Calculated properties

At the DFT-LDA level, HfZrB4 [Pmma] (2 + 2 superlattice) shows a calculated band gap of 0.0 eV. At the DFT (PBEsol) level, Y2Ni8SnGe [Immm] shows an energy of formation of -0.5 eV per atom. At the MACE-MPA-0 (machine-learned potential) level, tetragonal Ca4HgO5 [I4/m] (with the lattice vectors of Cd4HgO5) shows a lowest optical phonon at the zone centre (negative if imaginary) of 99.47 cm⁻¹. At the PET-MAD-S 1.6 (machine-learned potential) level, hexagonal NiSn [P63/mmc] (ε_[0001] = -1.5%, uniaxial) shows a lowest optical phonon at the zone centre (negative if imaginary) of 136.2 cm⁻¹. At the DFT (r2SCAN) level, orthorhombic Ca3S2Se [Immm] shows a transverse speed of sound in a polycrystal of 3.666 km/s and an elastic Debye temperature of 417.3 K. According to PET-OMAD-S+D3(BJ) (machine-learned potential), monoclinic ordered W0.5Mo0.5Se2 [Cm] has a lowest optical phonon at the zone centre (negative if imaginary) of 106.5 cm⁻¹. At the rSCAN level, V4PtZn [P4/mmm] shows a density of states within about 0.2 eV of the Fermi level of 0.944 states/eV per atom. According to PET-OMAD-S (machine-learned potential), trigonal Al3BiPSb [P3m1] has a volume of 27 Å³ per atom. According to r2SCAN+D3(BJ), trigonal S2Se4VZr2 [P3m1] has a lowest optical phonon at the zone centre (negative if imaginary) of -197.0 cm⁻¹. According to rVV10, tetragonal GeNi2Pd [P4/mmm] has a density of states within about 0.2 eV of the Fermi level of 0.577 states/eV per atom and a mean Fermi velocity of 1.545 10⁵ m/s. At the hybrid DFT (HSE06) level, hexagonal AgCuSn [P-6m2] shows a density of states within about 0.2 eV of the Fermi level of 0.225 states/eV per atom, a mean Fermi velocity of 11.03 10⁵ m/s, an elastic constant C11 of 120.9 GPa, an elastic constant C12 of 82.69 GPa, an elastic constant C13 of 44.93 GPa and an elastic constant C33 of 110.0 GPa. According to r2SCAN+D3(BJ), La4Te3SeCl4 [Fmm2] has a mean distance from Te to its 4 nearest neighbours of 3.198 Å. At the M08-HX level, trigonal Hf2O9Pb3Ti [P3m1] (remark: doubtful: the step to a band edge, which was taken from another method's bands, may not hold here) shows a calculated band gap of 7.1 eV. According to DFT (r2SCAN), orthorhombic PtTa2Ti [Ama2] has a density of 15.03 g/cm³, a mean distance to the nearest neighbour of 2.624 Å, a lattice constant a of 5.148 Å, a lattice constant b of 7.214 Å, a lattice constant c of 7.199 Å and a mean distance from the Ta site to its 14 nearest neighbours of 2.972 Å. According to DD-r2SCANH, tetragonal BeCN2 [I-4m2] (under biaxial strain of +4.5% in the (001) plane) has a calculated smallest direct gap of 6.586 eV. According to rVV10, cubic CaPdTe [F-43m] (remark: without LO-TO splitting) has a top optical phonon of 179 cm⁻¹.